Relaxed structures from a DFT study of these cases:
- W(CO)6 adsorbed on a full inhibitor layer of aniline (bound by aniline → C6H6N* + ½ H2; 2.7 per nm²) on bare W(110)
- the reaction W(CO)6 → W(CO)5* + CO* at a full inhibitor layer of aniline (bound by aniline → C6H6N* + ½ H2; 2.7 per nm²) on bare W(110)
- W(CO)6 adsorbed on a full inhibitor layer of aniline (bound by aniline → C6H6N* + ½ H2; 2.7 per nm²), less one molecule per cell, on bare W(110)
- the reaction W(CO)6 → W(CO)5* + CO* at a full inhibitor layer of aniline (bound by aniline → C6H6N* + ½ H2; 2.7 per nm²), less one molecule per cell, on bare W(110)

They can include metastable forms and reference structures, such as a clean host or a free molecule. Learned potentials proposed many of the starting structures, and made any amorphous part.

A slab (C30H24N4O6W85), relaxed in r2SCAN+rVV10 with the first 42 atoms held:
149
Lattice="12.9382 0 0 -5.9863 11.47 0 0 0 30" pbc="T T F"
W 3.862 0.273 6
W 11.586 0.819 6
W 6.373 1.365 6
W 1.159 1.912 6
W 8.883 2.458 6
W 3.669 3.004 6
W -1.545 3.55 6
W 6.179 4.096 6
W 0.965 4.643 6
W 8.69 5.189 6
W 3.476 5.735 6
W -1.738 6.281 6
W 5.986 6.827 6
W 0.772 7.374 6
W 8.497 7.92 6
W 3.283 8.466 6
W -1.931 9.012 6
W 5.793 9.558 6
W 0.579 10.104 6
W -4.635 10.651 6
W 3.09 11.197 6
W 0 0 8.235
W 7.724 0.546 8.235
W 2.51 1.092 8.235
W 10.235 1.639 8.235
W 5.021 2.185 8.235
W -0.193 2.731 8.235
W 7.531 3.277 8.235
W 2.317 3.823 8.235
W 10.042 4.37 8.235
W 4.828 4.916 8.235
W -0.386 5.462 8.235
W 7.338 6.008 8.235
W 2.124 6.554 8.235
W -3.09 7.101 8.235
W 4.635 7.647 8.235
W -0.579 8.193 8.235
W 7.145 8.739 8.235
W 1.931 9.285 8.235
W -3.283 9.832 8.235
W 4.441 10.378 8.235
W -0.772 10.924 8.235
W 3.871 0.271 10.446
W 0.759 7.402 10.433
W 3.287 8.452 10.444
W 0.589 10.107 10.433
W 3.115 11.169 10.418
W 11.592 0.839 10.462
W 6.351 1.363 10.463
W 1.154 1.915 10.527
W 8.889 2.463 10.478
W 3.638 3.012 10.483
W -1.551 3.552 10.452
W 6.2 4.078 10.46
W 0.964 4.646 10.495
W 8.695 5.186 10.478
W 3.46 5.743 10.485
W -1.753 6.29 10.479
W 5.995 6.818 10.461
W 8.492 7.92 10.493
W -1.934 9.02 10.486
W 5.808 9.553 10.517
W -4.628 10.654 10.505
W 7.85 0.532 12.579
W 10.257 1.713 12.606
W 4.844 4.864 12.634
W -0.389 5.516 12.555
W -0.599 8.24 12.632
W -3.282 9.8 12.643
W 4.406 10.415 12.58
W 2.632 1.065 12.701
W 5.035 2.155 12.653
W -0.181 2.769 12.682
W 7.513 3.282 12.713
W 9.99 4.367 12.674
W 7.3 5.997 12.66
W 2.07 6.567 12.658
W -3.045 7.105 12.719
W 4.622 7.627 12.717
W 7.097 8.739 12.697
W 1.924 9.244 12.673
W -0.687 10.928 12.706
W 12.793 0.013 12.83
W 2.273 3.903 12.859
N 6.306 2.165 14.36
N 2.658 5.574 14.418
N 0.995 3.114 14.458
N -2.953 5.688 14.462
C 6.65 0.77 14.551
C 4.035 5.985 14.585
C -5.081 10.373 14.628
C -3.732 11.046 14.586
C 8.066 0.49 14.738
C 1.009 1.711 14.684
C 2.481 10.547 14.663
C 2.293 1.038 14.817
C 4.97 4.9 14.817
C 6.389 5.238 14.834
C 5.825 7.671 14.81
C 0.099 9.841 14.786
H 9.103 5.424 14.894
C 6.837 6.6 14.869
C 4.409 7.361 14.878
C 1.524 9.479 14.854
C -0.351 11.224 14.852
C -0.222 1.054 15.019
H 7.906 9.342 14.986
H 3.505 10.35 15.006
H -0.911 7.274 15.098
H -2.947 10.505 15.12
C 6.689 11.116 15.078
H 6.062 2.651 15.224
H 0.597 3.66 15.219
H -0.587 9.131 15.246
H 8.681 1.202 15.283
H 11.864 1.652 15.32
H 7.056 4.497 15.261
H 2.113 5.536 15.278
H 6.089 8.594 15.312
H 4.605 4.041 15.374
C -1.924 5.429 15.403
H 7.75 6.818 15.417
H 3.728 8.013 15.411
H 4.775 0.022 15.458
H 2.996 1.454 15.534
H 1.796 8.633 15.476
H 5.849 10.607 15.532
C -0.877 6.328 15.62
H 10.171 3.552 16.013
C -1.963 4.261 16.186
C 0.105 6.07 16.579
O -3.123 8.393 16.595
H 0.878 6.811 16.758
C -0.991 4.01 17.14
C 0.06 4.91 17.34
C -3.623 7.778 17.42
O 8.002 3.997 17.493
H -1.045 3.104 17.734
C 8.182 5.018 17.979
O 5.53 7.736 18.025
H 0.811 4.717 18.096
C 6.571 7.393 18.348
W 8.426 6.787 18.98
C -2.666 6.182 19.635
O -1.646 5.851 20.027
C -4.345 8.495 20.095
C 7.574 5.884 20.606
O -4.263 9.437 20.739
O 7.107 5.385 21.523

A slab (C30H24N4O6W85), relaxed in r2SCAN+rVV10 with the first 42 atoms held:
149
Lattice="12.9382 0 0 -5.9863 11.47 0 0 0 30" pbc="T T F"
W 3.862 0.273 6
W 11.586 0.819 6
W 6.373 1.365 6
W 1.159 1.912 6
W 8.883 2.458 6
W 3.669 3.004 6
W -1.545 3.55 6
W 6.179 4.096 6
W 0.965 4.643 6
W 8.69 5.189 6
W 3.476 5.735 6
W -1.738 6.281 6
W 5.986 6.827 6
W 0.772 7.374 6
W 8.497 7.92 6
W 3.283 8.466 6
W -1.931 9.012 6
W 5.793 9.558 6
W 0.579 10.104 6
W -4.635 10.651 6
W 3.09 11.197 6
W 0 0 8.235
W 7.724 0.546 8.235
W 2.51 1.092 8.235
W 10.235 1.639 8.235
W 5.021 2.185 8.235
W -0.193 2.731 8.235
W 7.531 3.277 8.235
W 2.317 3.823 8.235
W 10.042 4.37 8.235
W 4.828 4.916 8.235
W -0.386 5.462 8.235
W 7.338 6.008 8.235
W 2.124 6.554 8.235
W -3.09 7.101 8.235
W 4.635 7.647 8.235
W -0.579 8.193 8.235
W 7.145 8.739 8.235
W 1.931 9.285 8.235
W -3.283 9.832 8.235
W 4.441 10.378 8.235
W -0.772 10.924 8.235
W 3.871 0.272 10.445
W 0.76 7.403 10.433
W 3.287 8.452 10.443
W 0.59 10.108 10.432
W 3.115 11.17 10.419
W 11.592 0.839 10.463
W 6.351 1.363 10.464
W 1.153 1.915 10.527
W 8.889 2.463 10.479
W 3.638 3.012 10.482
W -1.551 3.552 10.452
W 6.2 4.077 10.46
W 0.964 4.647 10.495
W 8.695 5.185 10.479
W 3.46 5.743 10.485
W -1.754 6.291 10.479
W 5.996 6.818 10.461
W 8.493 7.92 10.493
W -1.934 9.021 10.485
W 5.808 9.553 10.517
W -4.628 10.654 10.506
W 7.85 0.533 12.581
W 10.257 1.714 12.606
W 4.846 4.863 12.634
W -0.388 5.516 12.555
W -0.601 8.242 12.628
W -3.283 9.801 12.643
W 4.406 10.415 12.581
W 2.631 1.066 12.7
W 5.034 2.154 12.654
W -0.182 2.771 12.684
W 7.512 3.28 12.714
W 9.99 4.367 12.675
W 7.301 5.998 12.657
W 2.07 6.567 12.658
W -3.038 7.106 12.723
W 4.622 7.627 12.716
W 7.097 8.739 12.698
W 1.925 9.243 12.673
W -0.687 10.929 12.705
W 12.791 0.014 12.833
W 2.272 3.903 12.859
N 6.297 2.153 14.363
N 2.663 5.573 14.416
N 0.989 3.118 14.461
N -2.967 5.695 14.467
C 6.641 0.755 14.55
C 4.041 5.984 14.583
C -5.084 10.377 14.631
C -3.736 11.052 14.584
C 8.057 0.48 14.742
C 1.003 1.715 14.687
C 2.478 10.54 14.669
C 2.288 1.044 14.815
C 4.977 4.9 14.816
C 6.397 5.24 14.827
C 5.829 7.673 14.802
C 0.099 9.82 14.766
C -0.359 11.205 14.846
H 9.076 5.443 14.876
C 6.843 6.604 14.864
C 4.413 7.361 14.877
C 1.525 9.467 14.852
C -0.226 1.057 15.024
H 7.905 9.346 14.989
H 3.503 10.346 15.014
H -0.776 7.127 15.073
H -2.948 10.512 15.114
C 6.686 11.118 15.083
H 6.056 2.638 15.228
H 0.591 3.666 15.221
H -0.587 9.098 15.211
H 8.668 1.194 15.288
H 11.86 1.655 15.328
H 7.062 4.501 15.262
H 2.123 5.521 15.278
H 6.091 8.598 15.299
H 4.615 4.043 15.377
C -1.973 5.396 15.431
H 7.75 6.824 15.422
H 3.732 8.013 15.41
H 2.992 1.459 15.533
H 1.795 8.62 15.475
H 5.847 10.608 15.538
H -1.214 11.464 15.464
C -0.853 6.207 15.636
H 9.95 3.624 16.096
C -2.125 4.265 16.254
O -2.945 8.426 16.464
C 0.087 5.895 16.621
H 0.916 6.575 16.792
C -1.19 3.957 17.228
C -3.497 7.942 17.341
C -0.067 4.768 17.416
O 7.789 4.36 17.656
H -1.333 3.08 17.849
O 5.713 8.429 17.96
C 8.048 5.388 18.09
H 0.653 4.535 18.191
C 6.703 7.973 18.309
W 8.471 7.184 18.979
C -2.696 6.411 19.666
C -4.065 8.942 19.947
O -1.717 5.984 20.068
O -3.849 9.92 20.497
C 7.518 6.518 20.662
O 6.992 6.156 21.61

A slab (C30H24N4O6W85), relaxed in r2SCAN+rVV10 with the first 42 atoms held:
149
Lattice="12.9382 0 0 -5.9863 11.47 0 0 0 30" pbc="T T F"
W 3.862 0.273 6
W 11.586 0.819 6
W 6.373 1.365 6
W 1.159 1.912 6
W 8.883 2.458 6
W 3.669 3.004 6
W -1.545 3.55 6
W 6.179 4.096 6
W 0.965 4.643 6
W 8.69 5.189 6
W 3.476 5.735 6
W -1.738 6.281 6
W 5.986 6.827 6
W 0.772 7.374 6
W 8.497 7.92 6
W 3.283 8.466 6
W -1.931 9.012 6
W 5.793 9.558 6
W 0.579 10.104 6
W -4.635 10.651 6
W 3.09 11.197 6
W 0 0 8.235
W 7.724 0.546 8.235
W 2.51 1.092 8.235
W 10.235 1.639 8.235
W 5.021 2.185 8.235
W -0.193 2.731 8.235
W 7.531 3.277 8.235
W 2.317 3.823 8.235
W 10.042 4.37 8.235
W 4.828 4.916 8.235
W -0.386 5.462 8.235
W 7.338 6.008 8.235
W 2.124 6.554 8.235
W -3.09 7.101 8.235
W 4.635 7.647 8.235
W -0.579 8.193 8.235
W 7.145 8.739 8.235
W 1.931 9.285 8.235
W -3.283 9.832 8.235
W 4.441 10.378 8.235
W -0.772 10.924 8.235
W 3.86 0.263 10.441
W 6.195 4.066 10.449
W 0.592 10.086 10.442
W 3.098 11.199 10.431
W 11.584 0.824 10.451
W 6.351 1.358 10.457
W 1.136 1.928 10.482
W 8.89 2.468 10.514
W 3.648 3.021 10.463
W -1.58 3.556 10.465
W 0.965 4.646 10.486
W 8.694 5.182 10.508
W 3.471 5.737 10.519
W -1.747 6.291 10.485
W 5.995 6.818 10.492
W 0.781 7.381 10.462
W 8.502 7.942 10.463
W 3.297 8.457 10.453
W -1.916 9.011 10.467
W 5.818 9.542 10.476
W -4.634 10.651 10.468
W 7.757 0.49 12.606
W 2.582 1.079 12.62
W -0.199 2.795 12.64
W -0.401 5.5 12.57
W 7.307 6.042 12.571
W 1.938 9.253 12.644
W 4.407 10.392 12.629
W 12.9 0.052 12.681
W 10.253 1.73 12.744
W 5.026 2.181 12.657
W 7.483 3.151 12.731
W 4.911 4.835 12.699
W 2.135 6.513 12.679
W -3.074 7.162 12.681
W -0.561 8.24 12.685
W 7.13 8.777 12.72
W -3.347 9.794 12.68
W -0.77 10.914 12.654
W 2.268 3.779 12.812
W 9.991 4.494 12.834
W 4.592 7.728 12.808
C 9.408 2.792 14.289
C 4.425 11.298 14.345
N 6.274 1.95 14.355
N 1.072 2.683 14.364
O 8.57 3.852 14.376
N 2.402 5.231 14.396
C 6.44 0.511 14.519
C 1.222 1.251 14.536
N -2.906 6.007 14.503
C 3.664 5.836 14.631
C 6.111 5.755 14.603
C 6.075 7.26 14.668
C -0.498 9.704 14.706
C 2.52 0.698 14.803
C 4.847 5.027 14.831
C 0.835 9.131 14.849
C -4.564 9.859 14.801
C -3.386 10.697 14.794
C -0.68 11.149 14.788
C 1.749 11.439 14.766
C 0.069 0.466 14.854
H -0.499 4.913 14.907
C 1.931 10.015 14.929
C 7.093 10.518 14.879
H 9.157 5.88 15.005
C 3.646 7.235 14.967
H 6.957 5.288 15.114
H 6.985 7.719 15.053
C 4.861 7.924 15.085
H -1.296 9.109 15.135
H 8.427 0.643 15.233
H 6.249 2.462 15.236
H 1.751 5.301 15.17
H 12.183 0.99 15.299
H 0.941 3.163 15.253
H 2.731 7.661 15.35
H 0.899 8.163 15.328
H 6.272 10.003 15.346
H 4.54 0.12 15.391
H 3.184 1.296 15.419
H -4.449 8.941 15.364
H 2.834 9.691 15.422
H -2.605 10.252 15.388
O 10.378 0.129 15.525
H 4.804 4.186 15.516
C -1.953 6.377 15.487
H 4.885 8.897 15.549
C -0.704 5.764 15.578
H -3.304 7.748 16.428
W 10.014 2.153 16.51
C -2.314 7.309 16.466
C 0.141 6.06 16.65
C -1.008 2.686 16.779
H 1.058 5.501 16.805
C 8.067 1.92 16.981
O 0.034 3.024 17.169
C 9.557 3.92 17.159
O 6.994 1.944 17.416
O 9.183 4.959 17.524
C -1.457 7.628 17.505
C -0.219 7 17.603
C 10.265 1.456 18.334
H -1.767 8.344 18.256
H 0.44 7.211 18.436
O 10.404 1.04 19.403

A slab (C24H18N3O6W85), relaxed in r2SCAN+rVV10 with the first 42 atoms held:
136
Lattice="12.9382 0 0 -5.9863 11.47 0 0 0 27.5" pbc="T T F"
W 3.862 0.273 6
W 11.586 0.819 6
W 6.373 1.365 6
W 1.159 1.912 6
W 8.883 2.458 6
W 3.669 3.004 6
W -1.545 3.55 6
W 6.179 4.096 6
W 0.965 4.643 6
W 8.69 5.189 6
W 3.476 5.735 6
W -1.738 6.281 6
W 5.986 6.827 6
W 0.772 7.374 6
W 8.497 7.92 6
W 3.283 8.466 6
W -1.931 9.012 6
W 5.793 9.558 6
W 0.579 10.104 6
W -4.635 10.651 6
W 3.09 11.197 6
W 0 0 8.235
W 7.724 0.546 8.235
W 2.51 1.092 8.235
W 10.235 1.639 8.235
W 5.021 2.185 8.235
W -0.193 2.731 8.235
W 7.531 3.277 8.235
W 2.317 3.823 8.235
W 10.042 4.37 8.235
W 4.828 4.916 8.235
W -0.386 5.462 8.235
W 7.338 6.008 8.235
W 2.124 6.554 8.235
W -3.09 7.101 8.235
W 4.635 7.647 8.235
W -0.579 8.193 8.235
W 7.145 8.739 8.235
W 1.931 9.285 8.235
W -3.283 9.832 8.235
W 4.441 10.378 8.235
W -0.772 10.924 8.235
W 3.871 0.277 10.444
W 0.755 7.402 10.443
W 0.589 10.103 10.435
W 3.114 11.164 10.42
W 11.591 0.839 10.46
W 6.355 1.362 10.461
W 1.152 1.923 10.529
W 8.887 2.462 10.479
W 3.639 3.014 10.481
W -1.551 3.558 10.452
W 6.204 4.081 10.471
W 0.964 4.648 10.496
W 8.689 5.177 10.466
W 3.462 5.744 10.489
W -1.753 6.287 10.472
W 6 6.814 10.466
W 8.493 7.916 10.483
W 3.287 8.445 10.451
W -1.923 9.033 10.48
W 5.809 9.549 10.515
W -4.629 10.662 10.501
W 7.85 0.523 12.593
W 10.263 1.675 12.579
W 4.854 4.861 12.635
W -0.433 5.532 12.572
W -3.092 7.147 12.616
W -3.281 9.828 12.638
W 4.414 10.403 12.585
W 2.631 1.072 12.709
W 5.028 2.156 12.655
W -0.18 2.781 12.691
W 7.5 3.258 12.696
W 10.014 4.359 12.681
W 7.355 6.002 12.702
W 2.058 6.56 12.674
W 4.638 7.615 12.728
W -0.618 8.235 12.659
W 7.104 8.734 12.699
W 1.932 9.238 12.673
W -0.684 10.932 12.705
W 12.796 0.022 12.824
W 2.278 3.912 12.866
N 6.27 2.119 14.369
N 2.684 5.57 14.43
C 6.609 0.717 14.547
N 1.005 3.118 14.469
C 4.068 5.972 14.59
C -5.081 10.378 14.622
C -3.731 11.044 14.595
C 1.023 1.713 14.691
C 0.098 9.769 14.72
C 2.468 10.524 14.693
C 8.029 0.456 14.754
C 2.301 1.035 14.828
C 5 4.881 14.821
C 5.87 7.642 14.839
C 1.529 9.44 14.846
C -0.383 11.153 14.839
O 9.936 4.24 14.913
C 6.42 5.213 14.87
C 6.872 6.565 14.918
C 4.45 7.344 14.891
C -0.216 1.059 15.011
H 7.898 9.345 14.973
H 3.491 10.343 15.045
H -0.576 9.007 15.131
H -2.951 10.495 15.129
C 6.687 11.12 15.067
H 6.036 2.602 15.236
H 0.639 3.665 15.244
H 8.62 1.18 15.306
H 11.872 1.658 15.319
H 7.089 4.463 15.284
H 2.154 5.545 15.3
H 6.134 8.566 15.34
H 4.625 4.022 15.37
H 3.77 8 15.421
H 3.011 1.449 15.54
H 7.795 6.771 15.45
H 1.796 8.586 15.46
H 5.849 10.614 15.526
H -1.225 11.394 15.481
C 9.857 3.93 16.027
O 10.294 0.257 17.398
C 10.124 1.378 17.566
O 6.683 2.813 17.69
C 7.801 3.019 17.827
O 0.028 3.818 17.789
C -1.1 3.661 17.92
W 9.816 3.36 17.978
C 9.472 5.308 18.529
O 9.277 6.386 18.853
C 9.847 2.865 19.972
O 9.876 2.606 21.086

A slab (C24H18N3O6W85), relaxed in r2SCAN+rVV10 with the first 42 atoms held:
136
Lattice="12.9382 0 0 -5.9863 11.47 0 0 0 27.5" pbc="T T F"
W 3.862 0.273 6
W 11.586 0.819 6
W 6.373 1.365 6
W 1.159 1.912 6
W 8.883 2.458 6
W 3.669 3.004 6
W -1.545 3.55 6
W 6.179 4.096 6
W 0.965 4.643 6
W 8.69 5.189 6
W 3.476 5.735 6
W -1.738 6.281 6
W 5.986 6.827 6
W 0.772 7.374 6
W 8.497 7.92 6
W 3.283 8.466 6
W -1.931 9.012 6
W 5.793 9.558 6
W 0.579 10.104 6
W -4.635 10.651 6
W 3.09 11.197 6
W 0 0 8.235
W 7.724 0.546 8.235
W 2.51 1.092 8.235
W 10.235 1.639 8.235
W 5.021 2.185 8.235
W -0.193 2.731 8.235
W 7.531 3.277 8.235
W 2.317 3.823 8.235
W 10.042 4.37 8.235
W 4.828 4.916 8.235
W -0.386 5.462 8.235
W 7.338 6.008 8.235
W 2.124 6.554 8.235
W -3.09 7.101 8.235
W 4.635 7.647 8.235
W -0.579 8.193 8.235
W 7.145 8.739 8.235
W 1.931 9.285 8.235
W -3.283 9.832 8.235
W 4.441 10.378 8.235
W -0.772 10.924 8.235
W 3.871 0.276 10.443
W 0.756 7.401 10.442
W 0.59 10.103 10.432
W 3.115 11.165 10.421
W 11.59 0.84 10.464
W 6.355 1.362 10.464
W 1.151 1.922 10.532
W 8.882 2.453 10.477
W 3.639 3.013 10.482
W -1.555 3.558 10.451
W 6.206 4.081 10.473
W 0.962 4.647 10.497
W 8.689 5.175 10.466
W 3.462 5.743 10.488
W -1.748 6.295 10.467
W 6 6.814 10.469
W 8.492 7.915 10.485
W 3.29 8.445 10.45
W -1.924 9.032 10.479
W 5.809 9.551 10.516
W -4.63 10.662 10.5
W 7.849 0.519 12.595
W 10.254 1.693 12.599
W 10.015 4.365 12.614
W 4.855 4.857 12.634
W -0.444 5.531 12.582
W -3.092 7.13 12.624
W -3.278 9.823 12.629
W 4.414 10.409 12.584
W 2.635 1.065 12.705
W 5.032 2.153 12.656
W -0.2 2.797 12.703
W 7.52 3.259 12.715
W 7.368 5.996 12.728
W 2.054 6.558 12.668
W 4.639 7.613 12.726
W -0.616 8.235 12.652
W 7.104 8.738 12.696
W 1.933 9.236 12.668
W -0.683 10.929 12.704
W 12.799 0.03 12.828
W 2.275 3.91 12.862
N 6.272 2.11 14.373
N 2.661 5.572 14.425
N 1.007 3.101 14.46
C 6.61 0.708 14.553
C 4.042 5.969 14.587
C -5.088 10.368 14.606
C -3.736 11.032 14.582
C 1.015 1.696 14.681
C 0.089 9.762 14.72
C 2.461 10.51 14.697
C 8.027 0.442 14.76
C 2.298 1.021 14.819
C 4.964 4.871 14.819
C 5.852 7.626 14.847
C 1.519 9.427 14.843
C -0.386 11.147 14.839
C 6.383 5.19 14.869
C 6.844 6.541 14.921
C 4.432 7.337 14.892
H 7.893 9.331 14.949
C -0.218 1.046 15.024
H 3.484 10.324 15.045
H -0.589 9.002 15.127
H -2.957 10.481 15.115
C 6.685 11.108 15.071
H 6.057 2.6 15.242
H 0.644 3.655 15.229
H 8.626 1.165 15.303
H 11.869 1.645 15.332
H 7.048 4.437 15.276
H 2.123 5.56 15.286
H 6.127 8.548 15.345
H 4.579 4.008 15.354
H 3.75 8.001 15.408
H 3 1.43 15.541
H 7.764 6.735 15.458
H 1.782 8.568 15.452
H 5.844 10.597 15.521
H -1.235 11.39 15.471
O 9.153 3.537 16.245
O -3.204 8.284 16.31
O 0.297 5.464 16.586
C 9.619 4.369 16.874
C -2.952 7.355 16.927
C -0.706 5.576 17.132
W -2.474 5.763 18.12
C 8.654 5.962 19.071
C -1.951 4.232 19.376
C -1.613 7.069 19.441
O 7.642 6.076 19.587
O -1.65 3.383 20.08
O -1.126 7.788 20.184

A slab (C24H18N3O6W85), relaxed in r2SCAN+rVV10 with the first 42 atoms held:
136
Lattice="12.9382 0 0 -5.9863 11.47 0 0 0 27.5" pbc="T T F"
W 3.862 0.273 6
W 11.586 0.819 6
W 6.373 1.365 6
W 1.159 1.912 6
W 8.883 2.458 6
W 3.669 3.004 6
W -1.545 3.55 6
W 6.179 4.096 6
W 0.965 4.643 6
W 8.69 5.189 6
W 3.476 5.735 6
W -1.738 6.281 6
W 5.986 6.827 6
W 0.772 7.374 6
W 8.497 7.92 6
W 3.283 8.466 6
W -1.931 9.012 6
W 5.793 9.558 6
W 0.579 10.104 6
W -4.635 10.651 6
W 3.09 11.197 6
W 0 0 8.235
W 7.724 0.546 8.235
W 2.51 1.092 8.235
W 10.235 1.639 8.235
W 5.021 2.185 8.235
W -0.193 2.731 8.235
W 7.531 3.277 8.235
W 2.317 3.823 8.235
W 10.042 4.37 8.235
W 4.828 4.916 8.235
W -0.386 5.462 8.235
W 7.338 6.008 8.235
W 2.124 6.554 8.235
W -3.09 7.101 8.235
W 4.635 7.647 8.235
W -0.579 8.193 8.235
W 7.145 8.739 8.235
W 1.931 9.285 8.235
W -3.283 9.832 8.235
W 4.441 10.378 8.235
W -0.772 10.924 8.235
W 3.877 0.278 10.44
W 11.611 0.829 10.449
W -1.518 3.535 10.44
W 8.68 5.209 10.446
W 0.753 7.395 10.443
W 3.283 8.455 10.448
W 0.586 10.105 10.43
W 3.122 11.179 10.431
W 6.357 1.367 10.462
W 1.167 1.919 10.529
W 8.884 2.463 10.46
W 3.649 3.017 10.478
W 6.204 4.095 10.485
W 0.969 4.641 10.508
W 3.461 5.747 10.482
W -1.741 6.276 10.466
W 5.983 6.82 10.462
W 8.469 7.909 10.493
W -1.938 9.013 10.49
W 5.808 9.553 10.51
W -4.617 10.658 10.501
W 7.832 0.534 12.604
W 10.054 4.347 12.572
W 2.054 6.577 12.639
W -0.581 8.25 12.628
W -3.288 9.858 12.635
W 4.415 10.398 12.59
W 2.636 1.084 12.689
W 10.239 1.628 12.656
W 5.036 2.171 12.667
W 7.501 3.257 12.702
W 4.852 4.863 12.658
W -0.426 5.569 12.669
W 4.641 7.625 12.708
W 7.09 8.744 12.684
W 1.926 9.268 12.669
W -0.696 10.939 12.696
W 12.831 0.002 12.783
W -0.19 2.768 12.755
W 7.33 5.991 12.823
W -3.109 7.131 12.791
W 2.278 3.923 12.862
C 10.91 3.105 14.108
C 8.708 4.9 14.068
N 6.192 2.123 14.407
N 2.586 5.595 14.379
N 1.105 3.122 14.48
C -2.876 8.009 14.55
C 6.54 0.721 14.569
C 3.938 6.031 14.554
C -4.981 10.367 14.616
C -3.649 11.069 14.581
C 1.139 1.734 14.73
O 10.297 2.078 14.692
C 0.076 9.771 14.733
C 2.425 10.568 14.724
C 7.948 0.478 14.771
C 2.396 1.051 14.82
C 1.508 9.468 14.848
C -0.428 11.142 14.84
C 4.843 4.944 14.863
C 4.309 7.398 14.891
C 5.711 7.701 14.895
C -0.087 1.055 14.982
C 6.216 5.282 15.012
C 6.697 6.622 14.992
H 7.998 9.353 15.017
C 6.799 11.123 15.028
H 3.449 10.415 15.082
H -2.867 10.539 15.11
H 8.549 1.238 15.25
H 0.636 3.687 15.191
W -1.961 5.079 15.155
H 2.017 5.662 15.219
H -0.568 9.009 15.173
H 11.992 1.599 15.33
H 6.026 2.621 15.28
O 8.854 4.695 15.328
H 3.591 8.065 15.344
H 4.43 4.086 15.383
H 5.982 8.645 15.353
H 3.16 1.47 15.467
H 6.868 4.549 15.461
C -0.276 6.018 15.457
H 1.768 8.607 15.45
H 5.951 10.644 15.498
H -1.281 11.361 15.472
H 7.605 6.816 15.553
O -2.829 8.541 15.605
O 0.585 6.643 15.977
C -1.324 3.858 16.545
C -2.439 6.198 16.767
O -0.894 3.136 17.345
O -2.698 6.708 17.758
